Simulation summary

the reaction RhCp(CO)2* → RhCp(CO)* + CO* on Rh(111) precovered with 12.7 H per nm², 1.57 nm² cell by optB88-vdW//rev-vdW-DF2 (remark: the same calculation in rev-vdW-DF2 missed its lab check on clean surfaces' barriers) -> activation barrier from the adsorbed reactant 0.14 eV, energy of the transition state relative to the gas-phase reactant -2.45 eV, energy of the transition state less that on the clean surface, both relative to the gas 0.68 eV
H loss from cyclo[C(CH)CHCHCHCH]* to the surface, giving cyclo[C(C)CHCHCHCH]* + H*, on Ru(0001) by RPBE//rev-vdW-DF2 -> activation barrier from the adsorbed reactant 0.40 eV
ring opening of adsorbed cyclo[C(CH3)(NCH3)N(CH3)SiH] to SiHC(CH3)(NCH3)2* on Ir(111) by RPBE//rev-vdW-DF2 (remark: a bond is so stretched that an adsorbate may be little more than its pieces; only an estimate, as no saddle converged; a reactant or product has no intact minimum; further bonds break past the saddle) -> activation barrier from the adsorbed reactant 1.40 eV
CHOH(ads) → COH(ads) + H(ads) on the Mo(110) surface by r²SCAN+rVV10//rev-vdW-DF2 (remark: the same calculation in rev-vdW-DF2 missed its lab check) -> activation barrier from the adsorbed reactant 0.15 eV